Computed values

When TaV2MoP4 (Pmm2) is calculated with GGA-PBEsol, the bulk elastic modulus is 205 GPa.
We ran GGA-PBEsol on MgRh5 (P-62m) and found that its bulk elastic modulus is 218 GPa.
We ran PET-OMAD-S (machine-learned potential) on Ca2HgNAs (P4/mmm) and found that its bulk elastic modulus is 68 GPa.
We ran PET-OMat-S (machine-learned potential) on LaSc2Zn (P4mm) and found that its bulk elastic modulus is 47 GPa.
We ran GGA-PBEsol on CsNaHgTe2 (I-4m2) and found that its bulk elastic modulus is 19 GPa.
We ran MACE-MPA-0 (machine-learned potential) on RhCu2Zn3 (P4/mmm) and found that its bulk elastic modulus is 127 GPa.
When CsTl2NbSe4 (I-42m) is calculated with PET-MAD-S 1.6 (machine-learned potential), the bulk elastic modulus is 19 GPa.
When AuBPAs (Pmm2) is calculated with GGA-PBEsol, the bulk elastic modulus is 122 GPa.
We ran PET-OMAD-S (machine-learned potential) on Ta2NbAsN2 (Amm2) and found that its bulk elastic modulus is 258 GPa.
When vacancy-ordered double perovskite Cs2ZrBr6 (Fm-3m) is calculated with GGA-PBEsol, the bulk elastic modulus is 11 GPa.
When Cu2InAuSn2 (P-4m2) is calculated with HISS, the bulk elastic modulus is 79 GPa.
We ran GGA-PBEsol on In4NAs2P (P3m1) and found that its bulk elastic modulus is 66 GPa.
When Hg4ZnSSe4 (R3m) is calculated with Stillinger-Weber (force field), the bulk elastic modulus is 58 GPa.
When LaZrPd2Sb2 (P-3m1) is calculated with SevenNet-0 (machine-learned potential), the bulk elastic modulus is 94 GPa.
We ran GGA-PBEsol on Ba2SiSe5 (Cm) and found that its bulk elastic modulus is 31 GPa.
We ran PET-OMat-S (machine-learned potential) on In3PAs2 (Cmc21) and found that its bulk elastic modulus is 51 GPa.